Simulation summary

Task: estimate the RPBE result for interstitial boron at the prism-plane ⟨a⟩-type edge dislocation in hexagonal cobalt (Co) (space group P63/mmc) (slip vector 1/3⟨11-20⟩, slip plane (1-100), dislocation line parallel to [0001], linear defect density 1 per 8.2 Å).
Answer: nearest-neighbor distance of B at the dislocation core 1.94 Å, q_Löwdin(B) at the dislocation core -1.19 e, Hirshfeld magnetic moment of B at the dislocation core 0.10 μB, distance from the dislocation core center to the most stable site 1.0 Å and excess Voronoi volume of the lowest-energy site, evaluated in the undecorated dislocation core 5.0 %

Task: estimate the RPBE on rescaled r²SCAN geometries result for a substrate-free layer, 0.64 nm thick, parallel to the (110) plane of cubic hafnium nitride (HfN) (space group Fm-3m) (conduction along [001] at 300 K, 4 atomic planes thick) (remark: not checked against measurements; functionals differ widely on its moments; another spin state competes).
Answer: ballistic conductance per unit width at E − E_F = -0.2 eV 5.69 G₀/nm, ballistic conductance per unit width at E − E_F = -0.1 eV 5.90 G₀/nm, ballistic conductance per unit width at E − E_F = +0.1 eV 6.38 G₀/nm and ballistic conductance per unit width at E − E_F = +0.2 eV 6.70 G₀/nm